First-principles data

Crystal & Symmetry & Case & Theory & Remark & Result \\
\hline
InGaZnO4 & - & oxygen recoil atom, Ga/Zn-ordered layered cell with b shortest and c longest, coordinated by 2 Ga and 2 Zn, 182-atom cell at 0 K, launched roughly opposite one of its bonds (≈3° off), 62° off the closest bond direction, 102° to c, missing the O atom 4.2 Å downrange by 1.0 Å, one MD trajectory at 15.7 eV recoil energy & r²SCAN molecular dynamics & may be off, as a trajectory didn't conserve energy well; may depend on the k-points and the cell's size & potential energy over the perfect crystal's (at 313.59 fs) 9.63 eV; potential energy over the perfect crystal's (at 467.34 fs) 8.56 eV \\
ordered In0.5Ga0.5As & - & gallium recoil atom, CuAu-type ordered zincblende, As_4 first-neighbour shell, 144 atoms, T = 0 K, direction about 3° from [001] and 55° to the closest bond, passing 1.9 Å from the As atom 4.6 Å ahead, one MD run with a 14.3 eV recoil & PBEsol on r²SCAN geometries & not checked against measurements & potential energy over the perfect crystal's (at the trajectory's highest frame) 9.70 eV \\
WS2 & - & tungsten recoil atom, 2H stacking, CN = 6 (S), 150-atom cell, 0 K, cell parameters from r2SCAN+rVV10, launched about 3° from a bond line, towards the bonded atom, 3° off the nearest bond, 130° to c, miss distance 0.1 Å from the S atom 2.4 Å in front, one MD trajectory, 27.1 eV PKA & r²SCAN molecular dynamics & - & potential energy over the perfect crystal's (at 93.78 fs) 17.44 eV; potential energy over the perfect crystal's (at 142.21 fs) 19.91 eV; potential energy over the perfect crystal's (at 213.3 fs) 20.92 eV; potential energy over the perfect crystal's (at 316.9 fs) 20.39 eV; potential energy over the perfect crystal's (at 474.34 fs) 19.01 eV; potential energy over the perfect crystal's (at 707.9 fs) 18.40 eV \\
InP & F-43m, cubic & phosphorus recoil atom, primary knock-on atom with 4 bonds to In, given 17.2 eV of kinetic energy roughly 3° from [110], 33° from head-on with a bonded neighbor, aimed 0.2 Å wide of the P atom 4.2 Å ahead, one 144-atom simulation at 0 K & r²SCAN molecular dynamics & - & potential energy over the perfect crystal's (at 4.38 fs) 1.13 eV; potential energy over the perfect crystal's (at 5.5 fs) 1.83 eV; potential energy over the perfect crystal's (at 7.84 fs) 3.78 eV; potential energy over the perfect crystal's (at 11.73 fs) 7.07 eV; potential energy over the perfect crystal's (at 17.72 fs) 5.85 eV; potential energy over the perfect crystal's (at 26.26 fs) 4.64 eV \\
MoS2 & - & sulfur recoil atom, 2H polytype, bonded to 3 Mo, 150-atom supercell at 0 K, r2SCAN+rVV10 lattice, recoil along [-0.11 -0.89 1 -0.55], 104° off a bond direction, passing 1.1 Å from the S atom 4.7 Å ahead, single trajectory at 14.3 eV recoil & RPBE on r²SCAN geometries & not checked against measurements & potential energy over the perfect crystal's (at the trajectory's highest frame) 10.81 eV \\
BN & - & boron recoil atom, hexagonal BN structure, atom with 3 N neighbours, 192 atoms at 0 K, lattice from r2SCAN+rVV10, recoil direction [-1 0.31 0.69 0.57] (47° from a bond), passing 0.8 Å from the N atom 4.0 Å along the path, one run with a 42.8 eV recoil & PBEsol on r²SCAN geometries & not checked against measurements & potential energy over the perfect crystal's (at the trajectory's highest frame) 32.38 eV \\
HfO2 & - & hafnium recoil atom, monoclinic baddeleyite, a < b < c, β = 99°, bonded to 7 O, 192-atom supercell at 0 K, recoil about 3° off a bond axis, pointing away from that neighbour, 16° from pointing at a bonded neighbour, 68° from the c axis, impact parameter 0.6 Å to the O atom 2.1 Å ahead, single trajectory at 61.6 eV recoil energy & PBEsol on r²SCAN geometries & not checked against measurements & potential energy over the perfect crystal's (at the trajectory's highest frame) 40.19 eV \\